Crystal; Symmetry; Case; Functional; Remark; Electron band mass [m_0]
Cd2Sn3MgO6; P4mm; 3 GPa; r2SCAN meta-GGA; doubtful: the gap is so narrow that the bands may be inverted; 1.23